Simulation summary

compound	space group	method	result
Ho2Co7B3	P6/mmm	r2SCAN	mean Ho Bader volume 14.1 Å^3; mean Co Bader volume 11.9 Å^3; mean B Bader volume 8.3 Å^3
SrYSb	I4/mmm, no. 139	r²SCAN+rVV10	mean Sr Bader volume 22.5 Å^3; mean Y Bader volume 24.8 Å^3; mean Sb Bader volume 52.0 Å^3